Within r²SCAN+rVV10, the point defect Mn_Cu in Ca2YCu2 in P4/mbm (1 in 12) is found to have a near-Fermi-level density of states (DOS, window half-width ≈ 0.4 eV) of 0.711 states/eV per atom, a degree of spin polarisation around E_F of -4.44 % and a highest spin magnetic moment among all atomic sites of 4.090 μ_B. Within HSE06, the point defect V_Ga⁰ (7-fold site) in Ba4Ga2O in P21/m (28-atom cell) is found to have a near-Fermi-level density of states (DOS, window half-width ≈ 0.4 eV) of 0.607 states/eV per atom. Within mBEEF, IrSn2 in Fm-3m is found to have a near-Fermi-level density of states (DOS, window half-width ≈ 0.4 eV) of 0.426 states/eV per atom. Within HSE06, the point defect V_Pd⁰ (site 4 of 5) in ScNbPd14 in P4/mmm (32-atom cell) is found to have a near-Fermi-level density of states (DOS, window half-width ≈ 0.4 eV) of 0.543 states/eV per atom.